Computed values

ZrNiGe [Pnma], (010) surface plane, slab thickness = 7.7 Å | LDA | workfunction: 4.49 eV
Pd [Fm-3m], (311) surface, 10.5 Å film | r²SCAN | density of states N(E) averaged over approximately EF ± 0.2 eV: 2.044 states/eV per atom